{"formula": "clean TiN(100) surface", "case": "MoOCl4 adsorbed on a full inhibitor layer of ethanol (bound by EtOH → C2H5O* + ½ H2; 6.7 per nm²), 1.78 nm² cell", "xc": "r²SCAN+rVV10", "remark": "the adsorbed precursor is ionized, so this holds only at about one per cell", "shortest O–H distance between the molecule and an inhibitor (O in the molecule, H in the inhibitor) [Å]": 2.19, "z(Mo, precursor) − z(top heavy atom, undisturbed layer) [Å]": 2.6, "net molecular charge in the adsorbed state (Bader partitioning) [e]": -0.84}
{"formula": "the gas-phase dissociation Pt(OH)2 → Pt(OH) + OH", "xc": "B2GP-PLYP-D3(BJ)//ωB97X-D3(BJ)", "remark": "not checked against measurements; a ground state's spin is unsure", "bond dissociation energy at 0 K [eV]": 3.45}
{"formula": "(0001)-oriented wurtzite Al0.67Sc0.33N between short-circuited titanium-terminated TiN(111) electrodes", "case": "8 cation planes thick, ordered alloy with zigzag chains of the rarer cation, rock-salt TiN strained to fit the film, abrupt single-domain model, with 2/3 N added for each outermost cation at its top interface, polarized toward the top interface", "xc": "LDA on r²SCAN+rVV10 geometries", "remark": "not checked against measurements; the electrode is strained by up to 5.6%", "out-of-plane electric field in the film (negative when opposite to the polarization) [MV/cm]": 5.7}
{"formula": "Ta3I7", "sg": "Cmce", "xc": "rev-vdW-DF2", "shortest I-Ta interatomic distance [Å]": 2.804, "closest Ta–Ta separation [Å]": 2.824}
{"formula": "deposition of solid Mo from gaseous MoO2F2 and H2 by MoO2F2 + 3 H2 → Mo + 2 H2O + 2 HF, with all other species gaseous", "xc": "RPBE//rev-vdW-DF2", "remark": "this method missed its lab check, putting depositions too far uphill", "ΔE_el for the reaction [eV]": 0.72, "Gibbs free energy of reaction at 200 °C and 1 bar partial pressure of each gas [eV]": 1.05, "Gibbs free energy of reaction at 300 °C and 1 bar partial pressure of each gas [eV]": 1.02, "Gibbs free energy of reaction at 400 °C and 1 bar partial pressure of each gas [eV]": 0.99}
{"formula": "gaseous CoH(CO)⁺", "case": "quartet, cation of: carbonylhydridocobalt", "xc": "ωB97X-D3(BJ)", "remark": "a ground state's spin is unsure", "cobalt–hydrogen distance [Å]": 1.529, "cobalt–carbon distance [Å]": 2.106, "carbon–cobalt–hydrogen angle [°]": 133}
{"formula": "Si(111):H with one H per top Si", "case": "etch step (*Si)SiCl3 + Cl2(g) → *SiCl + SiCl4(g) (Cl2 breaking the last Si-Si back bond; once the site has reacted with 2 HCl), 1.15 nm² cell", "xc": "RPBE//r²SCAN+rVV10", "remark": "not checked against measurements", "energy change of reaction, separated reactants to products after desorption [eV]": -3.72}
{"formula": "reaction Ru(Cp)* → Ru* + (Cp)* on Ru(10-15)", "xc": "rev-vdW-DF2", "Ru–C distance in the transition state, breaking bond [Å]": 2.99, "magnitude of the TS imaginary frequency with the slab atoms held fixed [1/cm]": 98, "q_Bader(ads) at the TS [e]": -0.41, "ZPE correction to the forward barrier [eV]": -0.07}
{"formula": "gas-phase dissociative ionization e⁻ + Zr(OMe)4(CO) → Zr(OMe)3(CO) + OCH3⁺ (rearranged) + 2 e⁻", "xc": "PBE0-D3(BJ)//ωB97X-D3(BJ)", "remark": "not checked against measurements", "E_th (thermochemical, 0 K) [eV]": 11.38}
{"formula": "β-trisilicon tetranitride", "sg": "P63/m", "case": "antisite N on the Si sublattice (N_Si), net spin 1 μB at charge 0 and 0 μB at charge -1, in a metastable form at charge 0", "xc": "HISS", "remark": "from an extrapolated curve; such barriers missed their lab check, and real ones can be far lower", "classical activation energy for hole capture at charge -1, from the CC diagram [eV]": 0.49}
{"formula": "non-polar orthorhombic HfO2 (space group Pbcn) co-doped with 3.12 cat.% La and 3.12 cat.% Ta", "case": "stress-free, one quasi-random Hf30LaTaO64 cell", "xc": "r²SCAN+rVV10", "remark": "not checked against measurements", "E − E_Pca2_1 [meV per formula unit]": 54.5}
{"formula": "magnesium aluminium oxide spinel", "sg": "Fd-3m", "case": "substitutional C on the O site (C_O)", "xc": "r²SCAN", "remark": "the spin is unsure", "number of unpaired electrons in the -2 charge state": 0.0}